DFT-PBEsol gives Chevrel-phase LiMo6Se8 in R-3, #148 (-1.5% biaxial strain parallel to (0001)) a relative change in the (0001) interplanar spacing of 1.045 %.
DFT-PBEsol gives CeB3C3 in R3m, #160 (-3% biaxial strain parallel to (0001)) a relative change in the (0001) interplanar spacing of 2.997 %.
DFT-PBE gives InGaO3 in P63/mmc, #194 (-0.8% biaxial strain parallel to (0001)) a relative change in the (0001) interplanar spacing of 0.743 %.
DFT-PBEsol predicts that Si2CGe in P3m1, #156 (+0.5% biaxial strain parallel to (0001)) has a relative change in the (0001) interplanar spacing of -0.205 %.
DFT-PBEsol predicts that grattarolaite (Fe3PO7) (-1.5% biaxial strain parallel to (0001)) (remark: not the ground state) has a relative change in the (0001) interplanar spacing of 1.517 %.
DFT-PBEsol gives Pb3Se2Te in P-3m1, #164 (+1.5% biaxial strain parallel to (0001)) a relative change in the (0001) interplanar spacing of -1.648 %.
DFT-r2SCAN predicts that Pt4GeV in P-6m2, #187 (+2.4% biaxial strain parallel to (0001)) has a relative change in the (0001) interplanar spacing of -1.964 %.
rev-vdW-DF2 gives WHfS4 in P-6m2, #187 (+0.8% biaxial strain parallel to (0001)) a relative change in the (0001) interplanar spacing of -0.306 %.
DFT-PBEsol predicts that Ti2W3CN4 in P3m1, #156 (-0.5% biaxial strain parallel to (0001)) has a relative change in the (0001) interplanar spacing of 0.200 %.
DFT-PBEsol predicts that Chevrel-phase NaMo6Se8 (+1.2% biaxial strain parallel to (0001)) has a relative change in the (0001) interplanar spacing of -0.565 %.
DFT-PBEsol predicts that Al3PAs2 in P3m1, #156 (+1% biaxial strain parallel to (0001)) has a relative change in the (0001) interplanar spacing of -0.537 %.
DFT-PBEsol gives rhombohedral BiFeO3 in R3c (+1.2% biaxial strain in the (0001) plane) a relative change in the (0001) interplanar spacing of -1.001 %.